r2SCAN+U+rVV10 gives SrBiFeTiO6 (R3) a largest atomic moment of 3.96 μB, a magnetisation of 0.00 T and a lead of parallel spins over the best other order of -14 meV per magnetic atom.
r2SCAN+rVV10 gives mariinskite (beryllium chromite) a largest atomic moment of 2.43 μB, a magnetisation of 0.00 T and a lead of parallel spins over the best other order of -26 meV per magnetic atom. Experiment gives it an ordered moment of 1.6 μB (olivine, for Cr, Cr I site, neutron diffraction).
r²SCAN predicts that yttrium iron garnet (YIG) has a largest atomic moment of 3.83 μB, a magnetisation of 0.25 T and a lead of parallel spins over the best other order of -280 meV per magnetic atom. Measurements on it find an ordered moment of 3.75 μB (garnet, for Fe, octahedral (a) site, polarized neutron diffraction) and a saturation magnetisation of 0.175 T (garnet, 300 K).
PBE0 predicts that F$_{48}$Ge$_{7}$Pb$_{8}$V (P$\bar{1}$) (remark: the magnetic order is undecided) has a largest atomic moment of 0.77 μB and a magnetisation of 0.01 T.
r²SCAN gives AsNV$_{3}$ (Cmcm) a largest atomic moment of 0.94 μB, a magnetisation of 0.00 T, a size of the spin polarisation at Fermi level of 0.00 % and a lead of parallel spins over the best other order of -17 meV per magnetic atom.
r²SCAN gives Ba$_{3}$Cr$_{2}$S$_{6}$ (R$\bar{3}$c) a largest atomic moment of 2.78 μB, a magnetisation of 0.00 T and a lead of parallel spins over the best other order of -23 meV per magnetic atom.
r²SCAN gives gersdorffite-P213 (nickel arsenic sulfide) (remark: the magnetic order is undecided) a largest atomic moment of 0.17 μB, a magnetisation of 0.05 T, a size of the spin polarisation at Fermi level of 39 % and a lead of parallel spins over the best other order of 1 meV per magnetic atom.
r²SCAN predicts that H$_{48}$Mn$_{8}$Na$_{7}$PdSr$_{8}$ (P1) has a largest atomic moment of 2.16 μB.
HSE gives Mg4Al3Cr4SbS16 (P2/m) a largest atomic moment of 2.83 μB, a magnetisation of 0.00 T and a lead of parallel spins over the best other order of -6 meV per magnetic atom.
r²SCAN predicts that AlDyMn (Imma) (remark: 4f moments left out) has a largest atomic moment of 3.78 μB, a magnetisation of 0.00 T, a size of the spin polarisation at Fermi level of 0.00 % and a lead of parallel spins over the best other order of -61 meV per magnetic atom.
HSE predicts that Nd8YCr7O24 (P-1) (remark: 4f moments left out) has a largest atomic moment of 2.44 μB, a magnetisation of 0.07 T and a lead of parallel spins over the best other order of -32 meV per magnetic atom.
r²SCAN gives C$_{3}$CrNbSc$_{2}$ (C2/m) a largest atomic moment of 1.73 μB, a magnetisation of 0.00 T, a size of the spin polarisation at Fermi level of 0.00 % and a lead of parallel spins over the best other order of -15 meV per magnetic atom.
r²SCAN predicts that Fe5B2 (Cmmm) has a largest atomic moment of 2.84 μB, a magnetisation of 2.09 T, a size of the spin polarisation at Fermi level of 9 % and a lead of parallel spins over the best other order of 32 meV per magnetic atom.
r²SCAN gives P$_{2}$Ru$_{3}$ (P$\bar{4}$m2) (remark: the magnetic order is undecided) a largest atomic moment of 0.86 μB, a magnetisation of 0.42 T, a size of the spin polarisation at Fermi level of 37 % and a lead of parallel spins over the best other order of 4 meV per magnetic atom.
r2SCAN+U predicts that Y16VMo15O48 (P-1) has a largest atomic moment of 1.67 μB, a magnetisation of 0.01 T and a lead of parallel spins over the best other order of -54 meV per magnetic atom.
r²SCAN gives CrNb$_{7}$O$_{32}$Si$_{8}$ (I$\bar{4}$2m) a largest atomic moment of 3.11 μB, a magnetisation of 0.21 T, a size of the spin polarisation at Fermi level of 100 % and a lead of parallel spins over the best other order of 4 meV per magnetic atom.